RPBE//rev-vdW-DF2 run on decomposition of surface-bound SiH4 to surface-bound SiH3 and H on Ru(0001) with 6.9 coadsorbed Cl atoms per nm², 1.02 nm² surface supercell (remark: any barrier to entering the layer is left out) finished: transition-state energy referenced to the vapour-phase reactant = 0.16 eV